Computed values

According to PBEsol, a neutral P vacancy (site 4 of 8) in Ta3Nb5P8 (space group Cm) (32-atom cell) has a density of states within about 0.4 eV of the Fermi level of 0.340 states/eV per atom.

At the AM05 level, a neutral Hf vacancy in ordered Hf₀.₅Zr₀.₅V₂ (space group F-43m) (simulation box of 24 atoms) shows a density of states within about 0.4 eV of the Fermi level of 1.448 states/eV per atom.

At the HSE06 level, a Sn substitutional on Ta in TiTa₂ (space group I4/mmm) (1 in every 18 substituted) shows a density of states within about 0.4 eV of the Fermi level of 1.100 states/eV per atom.

At the HSE06 level, neutral Si on the Cu site in Sr₂Ir₂CuSi₃ (space group Amm2) (simulation box of 32 atoms) shows a density of states within about 0.4 eV of the Fermi level of 0.286 states/eV per atom.

In experiments on UPd2Al3 (P6/mmm), the ordered moment is 0.84 μB (hexagonal, for U, staggered moment below the Néel temperature, neutron diffraction). According to LDA, UPd₂Al₃ (space group P6/mmm) (remark: not the ground state) has a density of states within about 0.4 eV of the Fermi level of 1.402 states/eV per atom, a spin polarisation near the Fermi level of 62.19 % and a largest spin moment on one atom of 1.819 μB.

According to r²SCAN, HfCuGe2 (space group P4/nmm) has a density of states within about 0.4 eV of the Fermi level of 0.350 states/eV per atom.

According to HSE06, Hf5TaRu6 (space group Immm) has a density of states within about 0.4 eV of the Fermi level of 0.297 states/eV per atom.

According to PBEsol, a neutral S vacancy (site 1 of 2) in Y₄SiSeS₂ (space group P2/m) (simulation box of 32 atoms) has a density of states within about 0.4 eV of the Fermi level of 0.350 states/eV per atom.

At the HSE12s level, TiCo₂NiSi₅ (space group P3m1) shows a density of states within about 0.4 eV of the Fermi level of 0.275 states/eV per atom.

At the r²SCAN level, Co₂AgCu₂ (space group R-3m) shows a density of states within about 0.4 eV of the Fermi level of 0.547 states/eV per atom, a spin polarisation near the Fermi level of -51.85 % and a largest spin moment on one atom of 1.941 μB.

According to TM, Pt₂NiZn (space group P4/mmm) has a density of states within about 0.4 eV of the Fermi level of 0.899 states/eV per atom.

At the HSE06+D3(BJ) level, a neutral Te vacancy (site 3 of 3) in Hf₂TiSe₃Te₃ (space group P3m1) (simulation box of 36 atoms) shows a density of states within about 0.4 eV of the Fermi level of 0.169 states/eV per atom.

At the optPBE-vdW level, a Sn substitutional on Al in Ag₂CuAl (space group P4mm) (1 in every 8 substituted) shows a density of states within about 0.4 eV of the Fermi level of 0.256 states/eV per atom.

At the WC level, BaSrOsRhO6 (space group R3) shows a density of states within about 0.4 eV of the Fermi level of 0.409 states/eV per atom, a spin polarisation near the Fermi level of 29.12 % and a largest spin moment on one atom of 1.493 μB.

At the rev-vdW-DF2 level, a neutral Ge vacancy (4-fold site) in La2Rh4Ge3Si (space group P-4m2) (40-atom cell) shows a density of states within about 0.4 eV of the Fermi level of 0.595 states/eV per atom.

According to r²SCAN, ScTi2Pt9 (space group P4/mmm) has a density of states within about 0.4 eV of the Fermi level of 0.379 states/eV per atom.